1. OH-terminated amorphous Al₂O₃ (7.2 OH nm⁻²), reaction [C4H10O3P]* + Ru(tmm)(CO)3 → [C4H10O3P]Ru(tmm)(CO)2* + CO (Ru(tmm)(CO)3 = tricarbonyl(trimethylenemethane)ruthenium) at a full inhibitor layer of butylphosphonic acid (bound by BuPO3H2 + OH* → PC4H10O3* + H2O; 5.4 per nm²), less one molecule per cell,, lateral cell area: 1.11 nm²: r2SCAN+rVV10 (remark: one patch of a glass that a learned potential made; the reference layer relaxed to a lower form; the slab has a lower form) Ru–O distance between the reacting atoms in the transition state 2.85 angstrom, Ru–C distance between the reacting atoms in the transition state 2.90 angstrom
2. bare Cu(111) surface, reaction SiH3(nBu) → C4H11Si* + H* (by C-H scission; SiH3(nBu) = butylsilane), lateral cell area: 0.88 nm²: rev-vdW-DF2//r2SCAN+rVV10 (remark: r2SCAN+rVV10 missed its lab check on barriers) ETS − EIS, with the adsorbed state as initial state (IS) 1.25 eV, transition-state energy referenced to the reactants at infinite separation 0.73 eV
3. diamond cubic Si [Fd-3m], C on Si's site next to S on Si's site, charge +1, spin 1/2, about C3v symmetry, nucleus: Si with 4 Si at 2.34 to 2.41 Å, 3.75 Å from the atom with the most spin, mean of 6 alike: DD-PBE0 on HSE06 geometries (remark: sensitive to the k-mesh; the isotropic part lacks core polarization) isotropic HFCC of ²⁹Si -9.36 MHz, axial component b of the ²⁹Si hyperfine tensor (A∥ = a + 2b) -1.51 MHz
4. amorphous gallium zinc oxide with an atomic Ga:Zn ratio of 1:5, Zn atom (bonded to 4 O; to 3 O without the defect; 3.25 Å from the defect) at an O vacancy (charge +2; the missing O was bonded to 4 Zn; nearest metals Zn at 1.9 Å, Zn at 2.4 Å, Zn at 2.7 Å, Zn at 2.8 Å and Ga at 3.1 Å): HSE06 on r2SCAN geometries (remark: such values missed their lab check; a learned potential made the glass; includes a lasting rearrangement of the glass) C_Q(⁶⁷Zn) 19.3 MHz
5. As1 In4 P3 [P-43m, no. 215], Ge atom occupying a P lattice site, ordered alloy, at the chemical-potential limit that minimizes the defect formation energy, μ_Ge = 0 eV and μ_P = -0.7 eV referenced to the elements: r2SCAN+rVV10 with HSE06 band edges (remark: the defect may not keep this charge in a larger cell; not checked against measurements) defect formation energy ΔHD,q (q = +2, EF = EV) 1.86 eV, defect formation energy ΔHD,q (q = +1, EF = EV) 1.40 eV
6. SiO2 [P3121], α-quartz structure, in uniaxial strain normal to (0001), lateral lattice held: DFT-r2SCAN strain energy at 1.2% tensile strain 0.6 meV atom⁻¹, strain energy at 3% tensile strain 3.6 meV atom⁻¹, strain energy at 6% tensile strain 14.2 meV atom⁻¹, strain energy at 9% tensile strain 31.2 meV atom⁻¹, strain energy at 12% tensile strain 57.0 meV atom⁻¹, strain energy at 13.5% tensile strain 75.4 meV atom⁻¹
7. OH-terminated amorphous HfO₂ (6.7 OH nm⁻²), reaction O-H* + HfCp(NMe2)3 → O-Hf(C5H5)(NMe2)2* + HNMe2 (HfCp(NMe2)3 = (cyclopentadienyl)tris(dimethylamido)hafnium) at a full inhibitor layer of methanethiol (bound by MeSH + OH* → CH3S* + H2O; 3.3 per nm²), lateral cell area: 1.19 nm²: HSE06-D3(BJ)//r2SCAN+rVV10 (remark: not checked against measurements; a spectator ligand has slipped on or left its metal; one patch of a glass that a learned potential made; the top may be a constrained point on the way into the layer) transition-state energy referenced to the reactants at infinite separation 0.56 eV, ETS − EIS, with the adsorbed state as initial state (IS) 1.78 eV, TS energy on the inhibited surface relative to that on the uninhibited surface, each at its best site 2.31 eV
8. gaseous InEt⁻, doublet, anion of: ethylindium: ωB97X-D3(BJ) (remark: more diffuse functions might bind the anion more) Hirshfeld charge on In -0.52 e, total Hirshfeld charge of the C₂H₅ ligand -0.48 e, Hirshfeld ρs(In) 0.88, Hirshfeld spin population on the ethyl ligand 0.11
9. amorphous mixed oxide of indium, gallium and zinc in the atomic proportions 2:1:1, defect-free: LAK ΔSCF on r2SCAN geometries (remark: such values missed their lab check; a learned potential made the glass) change in the mean binding-energy difference O 1s less In 3d (relative to crystalline In2O3, highest of 7 quenched samples) 0.11 eV, 1σ spread of the change in the mean binding energy difference (O 1s − In 3d) across 7 quenched samples 0.04 eV, change in the mean binding-energy difference O 1s less Zn 2p (relative to crystalline ZnO, mean over 7 quenched samples) -0.41 eV, change in the mean binding-energy difference O 1s less Zn 2p (relative to crystalline ZnO, lowest of 7 quenched samples) -0.54 eV, change in the mean binding-energy difference O 1s less Zn 2p (relative to crystalline ZnO, highest of 7 quenched samples) -0.21 eV, 1σ spread of the change in the mean binding energy difference (O 1s − Zn 2p) across 7 quenched samples 0.11 eV
10. AlH(CH₃)₂ on Al/Ni-terminated NiAl(110): RPBE//rev-vdW-DF2 (remark: the same calculation in rev-vdW-DF2 missed its lab check on binding energies) ΔG_ads (harmonic approximation, 200 °C, 10 Pa) 0.22 eV, ΔG_ads (harmonic approximation, 300 °C, 10 Pa) 0.48 eV, ΔG_ads (harmonic approximation, 400 °C, 10 Pa) 0.73 eV
11. gas-phase EI fragmentation pathway Ni(O₂CH)₂ + e⁻ → [Ni(O₂CH)]⁺ + O₂CH + 2e⁻: r2SCAN-D4//ωB97X-D3(BJ) (remark: not checked against measurements; a ground state's spin is unsure) thermodynamic threshold (T = 0 K) 12.34 eV
12. NO on Ni-terminated delta-Ni₂Si(100), cell setting b < a < c, simulation cell of 1.05 nm² in the surface plane: rev-vdW-DF2 (remark: the surface itself rearranges; at best metastable in rev-vdW-DF2) Φ at 15.3 adsorbates per nm² 5.62 eV, layer-averaged Bader charge of the adsorbates at a surface density of 15.3 nm⁻² -0.50 e